DFT results

crystal, space group, theory, cell volume per atom [Å3/atom]
monoclinic TaW2N3, "Pm, #6", PET-OMat-S (machine-learned potential), 10.6
monoclinic CsRb3Se6, "Cm, #8", DFT (PBE), 36.6
tetragonal ScAlN2, "P4/mmm, #123", PET-OMAD-S (machine-learned potential), 9.9
orthorhombic Ta3TiZn2Si2, "Fmm2, #42", MACE-MPA-0 (machine-learned potential), 15.3